First-principles data

HgS (P6_3/mmc); PET-MAD-S 1.6 (machine-learned potential) (remark: doubtful: it includes the strain energy of another functional's geometry); total energy with respect to the P3221 structure 264.5 meV/atom